Computed values

Formula, Space group, System, Functional, Remark, Ionization potential [eV]
(103) Ba2TmCu3O6 surface, "P4/mmm, tetragonal", "outermost layer O, subsurface O and O, from the bulk band edges", DFT-r2SCAN, 4f levels left out, 4.39
(100) ordered Mg0.5Cd0.5Se surface, "P-4m2, tetragonal", "outermost layer CdSe, subsurface MgSe, from the bulk band edges", DFT-HSE06, -, 6.71
(001) Ir4Ge5 surface, "P-4c2, tetragonal", "outermost layer half a layer of IrGe2, subsurface Ir, from the bulk band edges", DFT-r2SCAN, -, 4.69
(100) ordered InAs0.25P0.75 surface, "P-43m, cubic", "outermost layer half a layer of P, subsurface 2 In, from the bulk band edges", DFT-HSE06, -, 5.58
(110) ZnAl2GeN4 surface, "I-42m, tetragonal", "outermost layer ZnGeN2, subsurface N, from the bulk band edges", DFT-r2SCAN, -, 6.45
NaYO2 (sodium yttrium oxide), "C2/c, monoclinic", "(001) face, outermost layer O, subsurface NaY, from the bulk band edges", DFT-HSE06, -, 5.55
Rb3Cu2Cl7, Ccce, "(110) surface, ending in Cl (out of RbCl2) over RbCl (out of RbCl2) and Cl, from the bulk band edges", r²SCAN+rVV10, -, 6.35
(101) AgMg2InSe4 surface, "I-42m, tetragonal", "outermost layer half a layer of Ag, subsurface Se, from the bulk band edges", r²SCAN+rVV10, -, 6.03